DFT results

r2SCAN predicts that Ga-site Sn impurity at the Lomer edge dislocation with As core in cubic GaAs (gallium monoarsenide) in F-43m (Burgers vector 1/2⟨110⟩, line along ⟨110⟩, glide plane (001), core structure: 5/7 ring, one defect per 16.0 Å of line) (remark: the crystal between the cell's cores is strongly sheared) has a nearest-neighbor distance of Sn in bulk, q = +1 of 2.60 angstrom and a q_Löwdin(Sn), bulk, defect charge +1 of 0.50 e.
r2SCAN predicts that Sn substituting for Si at the vacancy-type Frank partial dislocation in cubic Si (elemental silicon) in Fd-3m (Burgers vector 1/3⟨111⟩, line along ⟨110⟩, fault plane (111), core structure: 5/7 ring, with every atom fourfold, one defect per 15.4 Å of line) has a Sn nearest-neighbour distance at the dislocation core (q = 0) of 2.57 angstrom, a Löwdin charge on Sn at the dislocation core in charge state 0 of 0.16 e, a distance from the dislocation core center to the most stable site, q = 0 of 3.7 angstrom and an excess Voronoi cell volume in the defect-free core at its preferred segregation site (charge state 0) of 9.8 %.